First-principles data

Calculations on a V_Al[0] center (site 1 of 5) in Al₅PAs₂Sb₂ [R3m] (40-atom simulation cell) with r²SCAN+D3(BJ) yield a theoretical largest gap near EF of 0.670 eV and a theoretical highest occupied to lowest unoccupied eigenvalue gap of 0.000 eV.
With DFT-HSE06, we obtain for a V_N[0] center (next to 6 Y) in Y₂Sc₂GaN₅ [R3̄m] (30-atom simulation cell) a theoretical largest gap near EF of 0.936 eV and a theoretical highest occupied to lowest unoccupied eigenvalue gap of 0.000 eV.